Compound & Case & Theory & Remark & log10[k(250 °C)/s⁻¹] for the adsorbed precursor state reacting \\
\hline
methylated a-SiO2 representing SiOCH, with surface densities of 2.8 nm⁻² for Si-CH3 and 1.4 nm⁻² for OH & reaction O-H* + Ru(EtCp)2 → O-Ru(EtCp)* + EtCpH (Ru(EtCp)2 = bis(ethylcyclopentadienyl)ruthenium) at a full inhibitor layer of butyltrihydroxysilane (bound by Si(nBu)(OH)3 → SiC4H11O3* + H*; 2.8 per nm²), 1.45 nm² slab cell, gas phase at 10 Pa & transition-state theory on ωB97M-V//r2SCAN+rVV10 & not checked against measurements; a higher saddle may lie on the way; a lower path may exist; one patch of a glass that a learned potential made; the slab may have a lower form; with estimated vibrations & -24.1 \\